According to DFT-r2SCAN, wurtzite Al0.67Sc0.33N doped with 16.7% B on the cation sites ((0001) film at +2% biaxial strain, one quasi-random Al24Sc16B8N48 cell, uniform polarization reversal through the layered hexagonal structure) has a half the switched polarization along c of 89.8 μC/cm². According to DFT-r2SCAN, wurtzite Al0.67Sc0.33N doped with 12.5% Y on the cation sites (stress-free, one quasi-random Al26Sc16Y6N48 cell, uniform polarization reversal through the layered hexagonal structure) has a half the switched polarization along c of 95.9 μC/cm².